monoclinic rubidium lanthanum tungstate (space group C2/m, #12), V<sub>La</sub> defect | r²SCAN with HSE06 band edges (remark: further charges may be stable) | E(3+/+) - E<sub>VBM</sub> 0.67 eV | E<sub>CBM</sub> - E(3+/+) 4.53 eV | E(+/2-) - E<sub>VBM</sub> 1.69 eV | E<sub>CBM</sub> - E(+/2-) 3.51 eV | E(2-/3-) - E<sub>VBM</sub> 1.72 eV | E<sub>CBM</sub> - E(2-/3-) 3.48 eV
tetragonal AgCuSiTe<sub>4</sub>Zn (space group I-4, #82), Mg<sub>Cu</sub> defect | HSE (remark: further charges may be stable) | E(+/0) - E<sub>VBM</sub> 0.97 eV | E<sub>CBM</sub> - E(+/0) 0.01 eV
monoclinic Ag<sub>2</sub>CdSe<sub>3</sub>SiTe (space group Cm, #8), F<sub>Se</sub> defect, site 2a at 0.85 0 0.7 | HSE | E(+/0) - E<sub>VBM</sub> 1.19 eV | E<sub>CBM</sub> - E(+/0) 0.02 eV
tetradymite (Bi<sub>2</sub>STe<sub>2</sub>) (space group R-3m, #166), F<sub>Te</sub> defect | HSE (remark: further charges may be stable) | E(+/0) - E<sub>VBM</sub> 0.78 eV | E<sub>CBM</sub> - E(+/0) 0.00 eV
tetragonal F<sub>6</sub>HoNaRb<sub>2</sub> (space group I4/m, #87), Mg<sub>Na</sub> defect | DD-RSH-CAM (remark: further charges may be stable; 4f levels left out) | E(+/-) - E<sub>VBM</sub> 12.03 eV | E<sub>CBM</sub> - E(+/-) 1.18 eV
ZrSnS3 (space group Pnma), Tm on Sn's site | HSE (remark: further charges may be stable; 4f levels left out) | E(+/0) - E<sub>VBM</sub> 1.50 eV | E<sub>CBM</sub> - E(+/0) 0.02 eV
monoclinic AsS<sub>2</sub>Sb<sub>2</sub> (space group C2/m, #12), H<sub>i</sub> defect | r²SCAN+rVV10 with HSE06 band edges | E(+/0) - E<sub>VBM</sub> 0.64 eV | E<sub>CBM</sub> - E(+/0) 0.00 eV
r-BS (space group R-3m), O on S's site | HSE | E(0/-) - E<sub>VBM</sub> 2.42 eV | E<sub>CBM</sub> - E(0/-) 0.54 eV
cubic hafnium tungstate (space group P2<sub>1</sub>3, #198), Nb<sub>W</sub> defect, site 4a at 0.85 0.85 0.85 | DD-RSH-CAM (remark: further charges may be stable) | E(0/-) - E<sub>VBM</sub> 2.96 eV | E<sub>CBM</sub> - E(0/-) 4.53 eV
α-silver gallate (space group R-3m, #166), Mg<sub>Ga</sub> defect | r²SCAN with HSE06 band edges | E(0/-) - E<sub>VBM</sub> 0.09 eV | E<sub>CBM</sub> - E(0/-) 1.93 eV
monoclinic ordered ZnSnAs<sub>1.5</sub>P<sub>0.5</sub> (space group C2, #5), Li<sub>Zn</sub> defect | HSE | E(0/-) - E<sub>VBM</sub> 0.02 eV | E<sub>CBM</sub> - E(0/-) 0.95 eV
trigonal FRhS (space group P3m1, #156), V<sub>F</sub> defect | DD-RSH-CAM | E(0/-) - E<sub>VBM</sub> 1.70 eV | E<sub>CBM</sub> - E(0/-) 0.68 eV
monoclinic sodium monosilicide (space group C2/c, #15), Ga<sub>Si</sub> defect, site 8f at 0.06 0.2 0.69 | r²SCAN with HSE06 band edges | E(+/0) - E<sub>VBM</sub> 0.29 eV | E<sub>CBM</sub> - E(+/0) 1.39 eV | E(0/-) - E<sub>VBM</sub> 0.69 eV | E<sub>CBM</sub> - E(0/-) 0.99 eV
tetragonal ordered Mg<sub>0.25</sub>Hg<sub>0.25</sub>Zn<sub>0.5</sub>Se (space group I-42m, #121), Al<sub>Mg</sub> defect | r²SCAN+rVV10 with HSE06 band edges | E(+/0) - E<sub>VBM</sub> 1.96 eV | E<sub>CBM</sub> - E(+/0) 0.02 eV
α-quartz SiO2 (space group P3221), C on O's site next to S on O's site | PBE0 (remark: C_O–S_O(-1) has rearranged away from the named sites) | E(0/-) - E<sub>VBM</sub> 5.25 eV
α-zinc metaphosphate, Li<sub>Zn</sub> defect | HSE (remark: further charges may be stable) | E(0/-) - E<sub>VBM</sub> 0.79 eV | E<sub>CBM</sub> - E(0/-) 6.29 eV